1. orthorhombic ordered PbGe0.25Sn0.75 [Cmm2, No. 35], +1.2% [001] uniaxial strain: mBEEF mean density of states in a window of roughly ±0.2 eV centred on EF 0.190 states/eV per atom
2. orthorhombic vanadium nickel silicide V2NiSi2 [Immm, No. 71]: GGA-PBEsol mean density of states in a window of roughly ±0.2 eV centred on EF 0.516 states/eV per atom